Calculated properties

With B2GP-PLYP-D3(BJ)//ωB97X-D3(BJ), we obtain for dissociative ionization of gaseous SiOCl2 into SiOCl + Cl⁺ + 2 e⁻ by electron impact (remark: not checked against measurements) a thermodynamic energy threshold E_thr at 0 K of 17.14 eV.
Calculations on an In atom (bonded to 6 O; 3.24 Å from the defect) at interstitial H (charge -1; as a hydroxyl; nearest metals In at 2.7 Å, In at 2.8 Å, In at 2.9 Å, In at 3.0 Å and In at 3.1 Å) in amorphous In2O3 with r²SCAN (remark: such values missed their lab check, which had only other elements; a learned potential made the glass; it may ionize in a larger cell; metals trap two of the electrons, and in HSE06 such forms are almost never as stable as charge +1) yield a C_Q (e²qQ/h) of ¹¹⁵In of 94 MHz and an asymmetry η_Q of the quadrupole coupling tensor of 0.41.
Calculations on gaseous In(OEt)3 (name: triethoxoindium) with r2SCAN-D4//ωB97X-D3(BJ) (remark: not checked against measurements) yield an ionisation energy (vertical) of 8.65 eV, an AIE of 8.34 eV, an EA_adiab of 1.60 eV and an E(neutral) − E(anion) at the anion's equilibrium geometry of 2.63 eV.
Calculations on the CHCCH adsorbate on Rh(111) with optB88-vdW//rev-vdW-DF2 (remark: the same calculation in rev-vdW-DF2 missed its lab check) yield a formation energy relative to CH4(g) and H2(g) of 3.18 eV.
Calculations on gaseous CrO2(OH)2⁺ (doublet, cation of: dihydroxodioxochromium) with ωB97X-D3(BJ) yield a net atomic charge of chromium in the Hirshfeld scheme of 0.98 e, a Hirshfeld charge of the least positive terminal O on the central Cr of -0.07 e, a highest Hirshfeld charge on a terminal O atom bonded to the central Cr of -0.02 e, a net Hirshfeld charge per coordinated OH group of 0.06 e, a Hirshfeld atomic spin population of chromium of -0.30 and a lowest Hirshfeld spin on a single terminal O at the Cr centre of 0.35.
Calculations on the reaction [SiO(H2SiO4)(OH)2]²⁻ + H4SiO4 ⇌ [SiO(H2SiO4)(H3SiO4)(OH)]²⁻ + H2O in aqueous solution (ligand, in any protonation state: silicate) with PBE0-D3(BJ)/SMD//B3LYP-D4 with 12 explicit outer waters (remark: not checked against measurements, and ωB97M-V/SMD's mean absolute error on binding constants is 1.8 log units) yield a log K_eq at 25 °C of 5.2.
Calculations on gaseous dmamp (name: 1-dimethylamino-2-methyl-2-propoxyl radical) with binary-encounter-Bethe (BEB) theory on Hartree-Fock orbitals with an ωB97M-V threshold yield a total electron-impact ionization cross section at the peak of 18.6 Å².
Calculations on the reaction [C5H4N]* + HfCp2Me2 → Me* + [C5H4N]Hf(C5H5)2Me* (HfCp2Me2 = bis(cyclopentadienyl)dimethylhafnium) at a full inhibitor layer of pyridine (bound by pyridine → C5H4N* + ½ H2; 4.7 per nm²), less one molecule per cell, on clean (110) facet of W (surface cell area 1.48 nm², p = 10 Pa) with transition-state theory on rev-vdW-DF2//r2SCAN+rVV10 (remark: not checked against measurements; from a constrained structure, not a true saddle; with estimated vibrations) yield an activation energy for reaction out of the adsorbed state from the Arrhenius equation at 250 °C of 1.85 eV, a log k (base 10, k in s⁻¹) for the surface reaction from the adsorbed state at 250 °C of -7.8, a log10 of the reverse rate constant in s⁻¹ at 250 °C of 1.9 and a base-10 logarithm of the per-site forward rate in s⁻¹ at 250 °C, assuming no reverse reaction of -12.6.
With r²SCAN, we obtain for an O atom (bonded to 2 In and 2 Zn; 3.10 Å from the defect) at an O vacancy holding one H (charge +1; as H on metal; the missing O was bonded to 3 In; nearest metals In at 2.1 Å, In at 2.3 Å, In at 2.6 Å, In at 2.9 Å and In at 3.3 Å) in a-InGaZnO (In:Ga:Zn = 5:1:6) (remark: not checked against measurements; a learned potential made the glass; without the cell's charged background, about 0.2 eV higher per unit of positive charge; with the core hole its sign may differ) a ΔE_B(O 1s, initial state) with respect to the pristine-film O average of -0.10 eV and an initial-state contribution to the O 1s binding energy shift, referenced to the same atom with no defect present of 0.11 eV.
Calculations on hexagonal Laves phase ScRu2 with TASK (remark: not checked against measurements) yield a total Fermi surface area, summed over both spins of 30.0 Å⁻², a v_F (Fermi-surface average) of 3.73 ×10⁵ m/s and a density of states at the Fermi level of 0.945 states/(eV atom).
Calculations on a freestanding (112)-oriented tetragonal Hf0.5Zr0.5O2 (P42/nmc) thin film with a thickness of 8 cation layers (Miller indices referred to a 3.6 × 3.6 × 5.2 Å cell, alternating Hf and Zr planes, 3 NH3 adsorbed per 37 Å² cell on each surface) with one-shot HSE06 on r2SCAN+rVV10 orbitals and geometries (remark: not checked against measurements; it may have no barrier to the lower form; rough, as the bare film leaves this phase; only metastable) yield a ΔE_ads per NH3 vs. the bare slab (exothermic if negative) of -0.702 eV.
Calculations on W(CO)6 on chlorinated monoclinic HfO2(-111) with 2.3 terminal and 6.9 bridging Cl per nm² (molecular adsorbate, areal density 0.76 nm⁻²) with rev-vdW-DF2//r2SCAN+rVV10 (remark: not checked against measurements) yield an adsorption energy (negative if bound) of -0.39 eV.
With optB86b-vdW on r2SCAN geometries, we obtain for Ag diffusion via vacancies in TiAl3 [I4/mmm] (substituting for Al, as a complex with a vacant Al site) (remark: not checked against measurements; the host rearranges differently round the pair and the lone vacancy) a vacancy–solute binding energy, positive for attraction of 0.34 eV.
Calculations on the aqueous-phase hydrolysis of the Si-O linkage by H3O⁺ in the Si(OSiH3)F2-OSiH3 cluster representing SiO2 (3 added explicit waters, c(etchant) = 1 mol/L, along the associative path) with ωB97M-V/SMD//B3LYP-D4 (remark: this method missed its lab check; probably too high, as the hydronium must stay beside the bond) yield a Gibbs free energy barrier at 25 °C (largest rise from the reactants or any preceding minimum) of 79.2 kJ/mol, a base-10 logarithm of the per-bond Eyring rate in s⁻¹ at 25 °C and an etchant concentration of 1 mol L⁻¹ of -1.1 and an Eyring log(k_2/M⁻¹ s⁻¹) per bond at 25 °C and infinite dilution of -1.1.
With LDA, we obtain for the rutile phase of TiO2 (P21/c film, (101) orientation, in-plane lattice interpolated 25% from unstrained toward SnO2) (remark: not checked against measurements; its symmetry isn't settled) an E(strained) − E(stress-free) of 10.5 meV per formula unit, an average in-plane normal stress (positive in tension) of 4.5 GPa, a basal-parameter misfit strain imposed on the film plane (+ tensile, − compressive) of 0.95 % and an in-plane strain imposed via lattice parameter c (positive = tensile) of 2.34 %.
Calculations on HI* dissociation into H* and I* on O-covered Mo(110) (10.7 O atoms nm⁻²) (slab area 1.12 × 10⁻¹⁴ cm² per cell) with harmonic transition-state theory on optB88-vdW//rev-vdW-DF2 (remark: the same calculation in rev-vdW-DF2 missed its lab check on clean surfaces' barriers; the layer rearranges into a lower form than its reference; the layer has a lower arrangement that the search missed; the saddle is mainly another motion than the bond's breaking) yield a base-10 logarithm of the per-site reverse rate constant in s⁻¹ at 300 °C and unit coverages of -3.4.